Crystal & Symmetry & observed & Functional & Result \\
\hline
HgCdBe2Te4 & I-4 & - & DD-r²SCANH with spin-orbit coupling & energy by which the lowest direct gap exceeds the band gap with the DD-r2SCANH functional 0.00 eV \\
tetragonal ordered Mg$_{0.5}$Zn$_{0.5}$AlAsTe(102) surface & P$\bar{4}$2$_1$m, tetragonal & - & r²SCAN & surface energy per unit area 0.5 J m⁻² \\
tetragonal BaCu$_2$O$_2$ & I4$_1$/amd, tetragonal & - & r²SCAN+rVV10 & total magnetic moment per atom 0.0 μB per atom \\
Rb2BaAu4 & R-3m & - & r²SCAN & bulk elastic modulus 12 GPa \\
triclinic Tl$_3$InZr$_2$O$_{10}$ & P$\bar{1}$, triclinic & - & r²SCAN & elastic shear modulus 52 GPa; Young's modulus E 139 GPa \\
triclinic Sn$_{12}$V$_5$S$_{22}$ & P$\bar{1}$, triclinic & - & r²SCAN+rVV10 & elastic shear modulus 17 GPa; Young's modulus E 44 GPa \\
ringwoodite (dimagnesium silicate) & - & - & r²SCAN, averaged at 300 K, over all directions & mean hole effective mass m$_h$* 4.23 m0 \\
triclinic aluminum trifluoride (AlF$_3$) & P$\bar{1}$, triclinic & AlF3 (R-3c): cohesive energy 2067.5 kJ/mol (298.15 K, enthalpy of atomisation at 298 K); AlF3 (trigonal, R-3c): density 3.1 g/cm³ & r²SCAN & theoretical density 3.19 g cm⁻³; energy relative to competing phases 26 meV/atom; cohesive energy of the solid 5.40 eV atom⁻¹ \\